Computed values

Formula	Symmetry	System	Method	Remark	Seebeck coefficient at 600 K and a carrier concentration of 1e+18 cm⁻³ [μV/K]	Seebeck coefficient at 600 K and a carrier concentration of 1e+19 cm⁻³ [μV/K]	Seebeck coefficient at 600 K and a carrier concentration of 1e+20 cm⁻³ [μV/K]	Seebeck coefficient at 600 K and a carrier concentration of 1e+21 cm⁻³ [μV/K]
RuPSe	P21/c	n-type conduction	r2SCAN + SOC	The undoped crystal's own electrons and holes change the coefficient by 10 μV/K or more up to 10¹⁹ per cm³ at 600 K and up to 10²⁰ at 900 K, and the second set's often at heavier doping and lower temperature too. Those values, of which some even have their sign reversed, hang on the gap, and on giving electrons and holes the same relaxation time. r2SCAN usually makes a gap too narrow. HSE06 gives these bands a gap of 0.81 eV	66	-251	-263	-114
BaRh2B2	I4/mmm	electrons	r2SCAN + SOC	The undoped crystal's own electrons and holes change the coefficient by 10 μV/K or more up to 10²¹ per cm³ at 300 K, up to 10²¹ at 600 K and up to 10²¹ at 900 K, and the second set's often at heavier doping and lower temperature too. Those values, of which some even have their sign reversed, hang on the overlap, and on giving electrons and holes the same relaxation time. r2SCAN can close a real gap	18	18	17	4
Y2ZnTiO6	P21/c	n-type conduction	r2SCAN + SOC	-	-714	-516	-322	-152
Ba5Ta4O15	P-3m1	p-type conduction	HSE06 + SOC	-	732	534	339	168